Computed values

When dissociative electron ionisation of an isolated SiHBrI<sub>2</sub> molecule giving neutral SiHBrI, I⁺ and 2 outgoing electrons is calculated with PBE0-D3(BJ)//ωB97X-D3(BJ) (remark: not checked against measurements), the minimum energy thermochemically required for the reaction at 0 K is 13.34 eV. We ran PBE0-D3(BJ)//ωB97X-D3(BJ) on the gas-phase dissociative ionization e⁻ + InMe(NHtBu) → InMe⁺ + NHtBu + 2 e⁻ (remark: not checked against measurements) and found that its minimum energy thermochemically required for the reaction at 0 K is 8.64 eV. We ran PBE0-D3(BJ)//ωB97X-D3(BJ) on the gas-phase dissociative electron attachment e⁻ + Ta(NtBu)(NMe2)3 → Ta(NtBu)(NMe2)2⁻ + NMe2 (remark: not checked against measurements) and found that its minimum energy thermochemically required for the reaction at 0 K is 3.44 eV. When the process e⁻ + Te(SiH<sub>3</sub>)Cl → TeCl + SiH<sub>3</sub>⁻ (dissociative attachment, gas phase) is calculated with PBE0-D3(BJ)//ωB97X-D3(BJ) (remark: not checked against measurements), the minimum energy thermochemically required for the reaction at 0 K is 1.18 eV. We ran ωB97M-V//ωB97X-D3(BJ) on the gas-phase dissociative electron attachment e⁻ + SnH3(tBu) → SnH2(tBu) + H⁻ (remark: not checked against measurements) and found that its minimum energy thermochemically required for the reaction at 0 K is 2.44 eV. We ran r²SCAN-D4//ωB97X-D3(BJ) on the gas-phase dissociative ionization e⁻ + BF(OH) → BF + OH⁺ + 2 e⁻ (remark: not checked against measurements) and found that its minimum energy thermochemically required for the reaction at 0 K is 17.34 eV. We ran r²SCAN-D4//ωB97X-D3(BJ) on the HNO⁻ + H dissociation channel of electron attachment to an isolated H<sub>2</sub>NO molecule (remark: not checked against measurements) and found that its minimum energy thermochemically required for the reaction at 0 K is 2.37 eV. We ran B2GP-PLYP-D3(BJ)//ωB97X-D3(BJ) on the IrO<sub>2</sub>⁻ + Br dissociation channel of electron attachment to an isolated IrO<sub>2</sub>Br molecule (remark: not checked against measurements) and found that its minimum energy thermochemically required for the reaction at 0 K is -0.29 eV. When the gas-phase dissociative electron attachment e⁻ + RuEt(CO)2 → RuEt(CO)⁻ + CO is calculated with PBE0-D3(BJ)//ωB97X-D3(BJ) (remark: not checked against measurements; a ground state's spin is unsure), the minimum energy thermochemically required for the reaction at 0 K is 1.25 eV. We ran r²SCAN-D4//ωB97X-D3(BJ) on the gas-phase negative-ion formation process CuF + e⁻ → F⁻ + Cu (remark: not checked against measurements) and found that its minimum energy thermochemically required for the reaction at 0 K is 0.90 eV. When electron-impact cracking of CF<sub>3</sub>CH<sub>2</sub>OCF<sub>2</sub>CHF<sub>2</sub> gas to CHF<sub>2</sub>CFOCH<sub>2</sub>CF<sub>3</sub>⁺ + F + 2e⁻ (parent molecule: 1,1,2,2-tetrafluoroethyl 2,2,2-trifluoroethyl ether) is calculated with r²SCAN-D4//ωB97X-D3(BJ), the minimum energy thermochemically required for the reaction at 0 K is 12.72 eV. We ran B2GP-PLYP-D3(BJ)//ωB97X-D3(BJ) on non-resonant production of the fragment ion pair Ag⁻ + N<sub>2</sub>⁺ by electron impact on gaseous Ag(N<sub>2</sub>) (remark: not checked against measurements) and found that its minimum energy thermochemically required for the reaction at 0 K is 14.43 eV. We ran CCSD(T)//ωB97X-D3(BJ) on the gas-phase dissociative electron attachment e⁻ + BMe2(NCO) → BMe(NCO)⁻ + CH3 (remark: not checked against measurements) and found that its minimum energy thermochemically required for the reaction at 0 K is 3.69 eV. We ran B2GP-PLYP-D3(BJ)//ωB97X-D3(BJ) on electron-impact cracking of AlOI gas to AlI⁺ + O + 2e⁻ (remark: not checked against measurements) and found that its minimum energy thermochemically required for the reaction at 0 K is 13.11 eV. We ran PBE0-D3(BJ)//ωB97X-D3(BJ) on the gas-phase ion-pair formation e⁻ + ZnCl(NC4H8) → Zn(NC4H8)⁺ + Cl⁻ + e⁻ (ligand: pyrrolidino) (remark: not checked against measurements) and found that its minimum energy thermochemically required for the reaction at 0 K is 7.88 eV. We ran PBE0-D3(BJ)//ωB97X-D3(BJ) on the gas-phase dissociative electron attachment e⁻ + IrMe(CO)3 → Ir(CO)3 + CH3⁻ (remark: not checked against measurements) and found that its minimum energy thermochemically required for the reaction at 0 K is 2.81 eV.